formula & symmetry & case & functional & remark & result \\
\hline
WMoO6 & P4mm & - & PET-MAD-S 1.6 (machine-learned potential) & without LO-TO splitting & ω$_{max}$(Γ) 991 cm^-1 \\
titanium nickel silicide (TiNiSi$_2$) & P4/mmm & - & DFT (PBE) & - & V/N 12.8 Å3/atom \\
Mn$_2$PI & Cm & -1% uniaxial strain along [100] & DFT (PBE) & - & V/N 20.3 Å3/atom \\
Pb$_2$CGe & P3m1 & at 8 GPa & r2SCAN meta-GGA & - & D(E) averaged from about 0.2 eV below to about 0.2 eV above E$_F$ 0.292 states/eV per atom \\
W3GeSi5 & Fmm2 & at 8 GPa & r2SCAN meta-GGA & - & theoretical energy gap 0.00 eV \\
Cu$_2$AsCl & P3m1 & +2% biaxial strain in the (0001) plane & DFT (PBEsol) & - & relative change in the (0001) interplanar spacing -1.545 % \\
SnGeSi$_2$O$_8$ & P3 & at 4 GPa & optB88-vdW & - & CBM effective mass 0.71 m_0 \\
δ′-Al$_3$Li & Pm-3m & -0.75% uniaxial strain along [111] & DFT-LDA & - & frequency of the lowest Γ-point optical mode (negative values denote imaginary frequencies) 218.6 cm^-1 \\
berlinite (AlPO4) & P3121 & -1.5% uniaxial strain along [11-20] & DFT-LDA & - & CBM effective mass 0.51 m_0 \\
PbTiO2S & P4mm & at 10 GPa & r2SCAN meta-GGA & doubtful & CBM effective mass 0.80 m_0 \\
ordered W$_{0.25}$Mo$_{0.75}$O$_2$ & P-6m2 & -2% uniaxial strain along [1-100] & rev-vdW-DF2 & - & CBM effective mass 0.66 m_0 \\
HfZr2GeO8 & Amm2 & at 4.5 GPa & PET-OMat-S+D3(BJ) (machine-learned potential) & - & V/N 10.8 Å3/atom \\